Calculated properties

| crystal | system | method | remark | metastable (+1/+2) level relative to the valence band maximum [eV] |
|---|---|---|---|---|
| baddeleyite-type hafnium oxide | Si–F defect pair (Si$_{\mathrm{Hf}}$–F$_{\mathrm{i}}$) | r2SCAN meta-GGA | Si_Hf–F_i(+2) can rearrange into a lower defect; Si_Hf–F_i can rearrange into a lower defect; the host may rearrange around Si_Hf–F_i(+2) | 0.08 |